a-InGaZnO4 (6.9 OH/nm²), surface O atom (bonded to H, and to Hf of the adsorbate; accepting an H bond from O, donating an H bond to O; 1.5 Å below the adsorbate-free surface's top heavy atom) beside the adsorbed product of the step O-H* + O-Hf(NMe2)3* → (O)2Hf(NMe2)2* + HNMe2 (earlier: Hf(NMe2)4 binds at O-H and loses NMe2 as HNMe2), adsorbed at a surface density of 0.86 × 10¹⁴ per cm² / r2SCAN ΔSCF on r2SCAN+rVV10 geometries (remark: its lab check passed, but had no case like this; one small patch, and a learned potential made the glass; the surface is metastable, as it has a lower form; the product may have lower forms) / O 1s binding energy (referenced to the vacuum level of the adsorbate-free surface, calibrated to one measured line) 535.22 eV / oxygen 1s core-electron binding energy shift (ΔCEBE) from the same level in the substrate 0.67 eV / initial-state O 1s chemical shift referenced to the substrate signal -0.29 eV / O 1s core-level shift from the substrate line (final-state part only) 0.96 eV
pristine (0001) facet of hexagonal-phase La2O3, surface O atom (bonded to 4 La; 0.7 Å below the adsorbate-free surface's top heavy atom) beside intact adsorbed acetylacetone (enol), adsorbed at a surface density of 0.83 × 10¹⁴ per cm² / HSE06 ΔSCF on r2SCAN+rVV10 geometries (remark: its lab check passed, but had no case like this; at best metastable, as a reacted form is lower; a little less sure, as it converged slowly) / O 1s binding energy (referenced to the vacuum level of the adsorbate-free surface, calibrated to one measured line) 532.99 eV
AlN(10-10) with 1 ML of OH on Al and 1 ML of H on N (1 ML = one per top-layer atom of that element), surface O atom (bonded to H and Al, and to In of the adsorbate; accepting an H bond from N, donating an H bond to O; level with the adsorbate-free surface's top heavy atom) beside intact adsorbed InMe3, adsorbed at a surface density of 1.08 × 10¹⁴ per cm² / HSE06 ΔSCF on r2SCAN+rVV10 geometries (remark: its lab check passed, but had no case like this; the surface is metastable, as it has a lower form) / O 1s binding energy (referenced to the vacuum level of the adsorbate-free surface, calibrated to one measured line) 536.42 eV
(110) surface of molybdenum with a 2×1 superstructure of oxygen in threefold hollows at half-monolayer coverage, surface O atom (bonded to 3 Mo, and to W of the adsorbate; level with the adsorbate-free surface's top heavy atom; one of 2 alike) beside reacted WCl5 (split into Cl4W (on Mo and O) and Cl (on Mo)), adsorbed at a surface density of 0.89 × 10¹⁴ per cm² / RPBE ΔSCF on r2SCAN+rVV10 geometries (remark: its lab check passed, but had no case like this; other products may be lower) / binding energy of the O 1s photoemission line (zero at the Fermi level, calibrated using one measured line) 530.93 eV
hydroxylated monoclinic HfO2(-111), with 2.3 terminal OH and 2.3 bridging OH per nm², surface O atom (bonded to Hf, and to Hf of the adsorbate; level with the adsorbate-free surface's top heavy atom) beside the adsorbed product of the step O-H* + O-Hf(OtBu)3* → (O)2Hf(OtBu)2* + tBuOH (earlier: Hf(OtBu)4 binds at O-H and loses OtBu as tBuOH), coverage 0.76 per nm² / r2SCAN ΔSCF on r2SCAN+rVV10 geometries (remark: its lab check passed, but had no case like this; the product may have lower forms) / O 1s binding energy (referenced to the vacuum level of the adsorbate-free surface, calibrated to one measured line) 534.49 eV / oxygen 1s core-electron binding energy shift (ΔCEBE) from the same level in the substrate -0.72 eV / initial-state O 1s chemical shift referenced to the substrate signal -0.78 eV / O 1s core-level shift from the substrate line (final-state part only) 0.06 eV
TiN(100) (clean surface), O atom (in C5O5W; bonded to C) of the adsorbed product of the step W(CO)6 → W(CO)5* + CO*, adsorbed at a surface density of 0.86 × 10¹⁴ per cm² / r2SCAN ΔSCF on r2SCAN+rVV10 geometries (remark: its lab check passed, but had no case like this; the program warned about the relaxation's electronic state; the product may have lower forms; a charge-transfer final state, so the main line may lie higher) / binding energy of the O 1s photoemission line (zero at the Fermi level, calibrated using one measured line) 532.70 eV
ZnO(10-10) (wurtzite), fluorinated, 11.9 F per square nanometre, O atom (bonded to H and C, and to Zn of the surface; donating an H bond to O) of intact adsorbed EtOH, adsorbed at a surface density of 0.75 × 10¹⁴ per cm² / HSE06 ΔSCF on r2SCAN+rVV10 geometries (remark: its lab check passed, but had no case like this; the surface is metastable, as it has a lower form) / O 1s binding energy (referenced to the vacuum level of the adsorbate-free surface, calibrated to one measured line) 538.84 eV / oxygen 1s core-electron binding energy shift (ΔCEBE) from the same level in the substrate 1.59 eV
clean (001)-oriented monoclinic ZrO2 surface, surface O atom (bonded to 3 Zr; 2.6 Å below the adsorbate-free surface's top heavy atom) beside reacted MoO2Cl2 (split into ClMoO2 (on O and Zr) and Cl (on Zr)), adsorbed at a surface density of 0.93 × 10¹⁴ per cm² / HSE06 ΔSCF on r2SCAN+rVV10 geometries (remark: its lab check passed, but had no case like this; the surface is metastable, as it has a lower form; other products may be lower) / O 1s binding energy (referenced to the vacuum level of the adsorbate-free surface, calibrated to one measured line) 535.38 eV / oxygen 1s core-electron binding energy shift (ΔCEBE) from the same level in the substrate -0.30 eV